First-principles data

r2SCAN predicts that NO<sub>5</sub>Sc<sub>6</sub> in Pmmm has a spread of the superconducting gap over the Fermi surface in r2SCAN of 76 %, a coherence length without defects in r2SCAN of 40 nm, a London penetration depth without defects in r2SCAN of 43 nm, a product of λ and the phonons' mean square energy in r2SCAN of 863 meV², a logarithmic mean energy of the phonons that couple in r2SCAN of 23.7 meV and a depairing current density without defects of 135 MA/cm².
r2SCAN gives TiNb4MoSn2 in Pm a spread of the superconducting gap over the Fermi surface in r2SCAN of 44 %, a coherence length without defects of 12 nm, a London penetration depth without defects in r2SCAN of 92 nm, a product of λ and the phonons' mean square energy in r2SCAN of 349 meV² and a logarithmic mean energy of the phonons that couple in r2SCAN of 14.5 meV.
r2SCAN predicts that B<sub>2</sub>CPmPt<sub>2</sub> in I4/mmm has a spread of the superconducting gap over the Fermi surface in r2SCAN of 111 %, a coherence length without defects in r2SCAN of 483 nm, a London penetration depth without defects in r2SCAN of 68 nm, a product of λ and the phonons' mean square energy in r2SCAN of 790 meV² and a logarithmic mean energy of the phonons that couple in r2SCAN of 24.5 meV.
r2SCAN gives CHf<sub>6</sub>N<sub>5</sub> in C2/m a spread of the superconducting gap over the Fermi surface in r2SCAN of 51 %, a coherence length without defects in r2SCAN of 195 nm, a London penetration depth without defects in r2SCAN of 38 nm, a product of λ and the phonons' mean square energy in r2SCAN of 983 meV², a logarithmic mean energy of the phonons that couple in r2SCAN of 27.1 meV and a depairing current density without defects of 35 MA/cm².